First-principles data

Formula & Symmetry & Theory & Result \\
\hline
EuZn & Pm3̄m & r²SCAN & distance between the nearest europium and zinc atoms 3.22 angstrom \\
Bi3O2(PO4)2 & P-1 & r²SCAN & V/N 13.8 Å^3/atom \\
SrAu₂Te₂ & P3̄m1 & r²SCAN+rVV10 & L* value 66; CIELAB red-green coordinate a* 0.00; b* -4; colour coordinate C* (CIELAB) 4 \\
Rb₂LiIrCl₆ & P3̄m1 & r²SCAN+rVV10 & calculated energy gap 2.23 eV \\
V₆IrSn & Pm3̄ & r²SCAN & V/N 14.2 Å^3/atom \\
VP₄O₁₂ & P2₁ & r²SCAN+U & shear modulus 24.0 GPa; elastic modulus (E) 56.6 GPa; Poisson's ratio (μ) 0.18; ρ 2.47 g/cc; bulk modulus (K) 24.2 GPa; universal elastic anisotropy (A_U) 1.6 \\
La₁₁Cu₄Zn₉ & Cmmm & r²SCAN & minimum Zn–Zn interatomic distance 2.84 angstrom; distance between the nearest copper and zinc atoms 2.86 angstrom; distance between the nearest lanthanum and copper atoms 2.96 angstrom; distance between the nearest lanthanum and zinc atoms 3.22 angstrom \\
C₈H₆BCl₂N & P1̄ & r²SCAN+rVV10 shifted to the HSE06 gap & refractive index for 589 nm light polarised at an angle of 4° to the a-axis 1.68; n(589 nm, E ⊥ ab) 2.05; b-axis refractive index at 589 nm 2.17 \\
Au3GeSb2 & I4/mmm & r²SCAN & density of states at the Fermi level with spin-orbit coupling 0.43 per eV per atom \\
Y3AuC & Pnma & r²SCAN & carbon site moment -0.03 Bohr magnetons \\
Sc₄NiRu₂ & R3̄m & r²SCAN & bare intraband plasma frequency ħω_p 2.68 eV; minimum unscreened plasma energy over polarizations 2.47 eV; ħω of the lowest plasmon 10.91 eV; −Re(ε)/Im(ε) at a wavelength of 633 nm 0.12; solar absorptivity of the opaque material 42 %; fraction of daylight transmitted by a 10-nm-thick film 29 % \\
AlV₃O₉ & C2/c & r²SCAN shifted to the HSE06 gap & n_∞ 2.01; electronic contribution to the dielectric constant 4.03; n(589 nm) 2.09; birefringence Δn at long wavelengths 0.040; Δn at 589 nm 0.037; Abbe number V_d 17 \\